First-principles data

orthorhombic Cu1 S3 Sc1 Sn1(110) slab in Cmc2$_{1}$, #36, 3.6 Å thick film / r2SCAN meta-GGA / electron affinity (EA) 3.38 eV
Nb2CN in Imm2, (100) surface, 4.5 Å film / DFT (PBEsol) / surface energy 3.06 J m-2
trigonal Mo1 S8 V2 W1 in P3m1, #156, neutral vanadium self-interstitial, 36-atom cell, μ$_{i}$ = μ$_{i}$(pure element) / r2SCAN+D3(BJ) (remark: doubtful) / E$_{f}$ -1.10 eV
rhombohedral Fe2 Mn1 Ni2 in R-3m, #166 / DFT (PBEsol) / shear sound speed (polycrystalline) 2.696 km s⁻¹ / θ$_{D}$ from the mean sound velocity 408.3 K
hexagonal rhodium monoboride(10-10) slab, 8.7 Å thick film / r2SCAN meta-GGA / mean nearest-neighbour distance 2.086 angstrom / slab thickness d between the centres of the outermost atoms 7.583 angstrom / shortest interatomic contact 1.959 angstrom
orthorhombic Al2 Si2 Sr3 in Immm, #71 / HSEsol / computed band-gap energy 0.00 eV
orthorhombic Pt1 S1 Si1(100) slab in Pca2$_{1}$, #29, 5.8 Å thick film / HSE06 hybrid DFT (remark: doubtful: it includes the strain energy of another functional's geometry) / surface energy 0.50 J m-2
monoclinic C4 Nb3 Sc1 Y1 in Cm, #8 / DFT (PBEsol) / average volume per atom 13.2 Å3/atom
YAuO2 in P63/mmc, (10-10) surface, 12.2 Å film / HSE06@PBE / computed smallest direct gap 3.423 eV
rhombohedral As2 Ir1 La1(11-20) slab in R-3m, #166, 8.1 Å thick film / HSE06 hybrid DFT / computed band-gap energy 0.00 eV
tetragonal Ba4 La1 O5 in I4, #79, N-on-O substitution ($\mathrm{N_{O}}$) (next to 5 Ba and 1 La), 1/15 substitution / DFT (PBEsol) / average DOS within approximately ±0.4 eV of the Fermi level 0.181 states/eV per atom
tetragonal B2 Mg2 Ni1 Rh5 in P4/mbm, #127, neutral missing Ni atom ($\mathrm{v_{Ni}}$), 40-atom simulation cell / DFT-LDA (remark: doubtful) / total magnetization of the cell 2.698 Bohr magnetons
TaRuFeAl in F-43m / DD-r2SCANH / computed widest gap in the density of states around E$_{F}$ 0.714 eV / computed energy gap between occupied and unoccupied states 0.714 eV
hexagonal C7 Mo5 W2 in P-6m2, #187 / HSE12s / elastic constant C$_{33}$ 1030 GPa / elastic constant C$_{44}$ 317.8 GPa / Hill-averaged Poisson ratio 0.206
tetragonal Ag4 Co1 Sc5(110) slab in P4/mmm, #123, 4.6 Å thick film / BEEF-vdW / WF 3.56 eV
orthorhombic Mo2 Nb3 W1(001) slab in Imma, #74, 20.3 Å thick film / r2SCAN meta-GGA / WF 4.59 eV